Compound & Symmetry & System & Functional & Largest shift of a host atom [Å] \\
\hline
CoNi$_{3}$Si$_{8}$ & Pmmm & neutral C interstitial, supercell of 24 atoms & PBEsol & 0.554 \\
Ge$_{3}$C & P6$_{3}$mc & neutral Ge vacancy (next to 1 C), supercell of 32 atoms & PBEsol & 0.528 \\
Sc$_{6}$AlInN$_{8}$ & P2/m & neutral H interstitial, supercell of 32 atoms & PBE & 0.354 \\
beta-vanadium pentoxide & P2$_{1}$/m & neutral vanadium vacancy (9-fold site), supercell of 28 atoms & PBE+D3(BJ) & 1.023 \\